Compound  Symmetry  Case  Theory  Remark  Result
KMo$_{2}$AgC$_{2}$ (potassium molybdenum silver carbide)  P$\bar{6}$m2  (11$\bar{2}$0)-oriented surface, 4.7-Å-thick slab  DFT-PBEsol  -  density of states within about 0.2 eV of the Fermi level 0.459 states/eV per atom
GeBi$_{2}$Te$_{4}$  -  neutral V$_\text{Ge}$ in a sheet, 28-atom supercell  DFT-PBEsol  doubtful  work function 5.26 eV
C1b PtMnSb  -  neutral Sb$_\text{i}$, 24-atom cell, μ$_{i}$ = μ$_{i}$(pure element)  DFT (r2SCAN)  doubtful: it includes the strain energy of another functional's geometry  formation energy 2.39 eV
CdCl2  R-3m  sheet, 3 layers  PET-OMat-S+D3(BJ) (machine-learned potential)  -  cleavage energy 0.20 J/m²
WSiC$_{2}$  R3m  B$_\text{Si}$, 1 out of 7  DFT-PBEsol  -  density of states within about 0.4 eV of the Fermi level 0.363 states/eV per atom
CoNi$_{2}$Si$_{6}$ (cobalt nickel silicide)  P$\bar{3}$m1  -  DFT (LDA)  doubtful  density of states within about 0.4 eV of the Fermi level 0.233 states/eV per atom
BaI$_{2}$ (barium iodide)  P31m  -  DFT-PBE  -  computed widest gap near the Fermi level 3.074 eV; computed gap between filled and empty levels 3.074 eV
NbSbF  R3m  -  DFT-PBE  -  density of states within about 0.2 eV of the Fermi level 0.435 states/eV per atom; mean Fermi velocity 4.939 10⁵ m/s
trigonal AsBr3Cl2Mg4  P31m  substitutional selenium on the bromine site, 1 of 9 replaced  DFT (r2SCAN)  -  net spin moment of the cell 0.999 μB; largest spin moment on one atom 0.287 μB
SbPO4  P21/m  sheet, 2 layers  DFT (LDA)  doubtful  mean electron effective mass 4.07 electron masses
Fe$_{3}$Co$_{2}$ intermetallic  -  (0001) film, around 8 Å thick, {111} surface in the parent cubic setting  DFT-PBE  -  work function 4.33 eV
MgZnSi2O6  R3  Li substituting for Mg, 1 in 4  WC  -  net spin moment of the cell 0.999 μB; largest spin moment on one atom 0.056 μB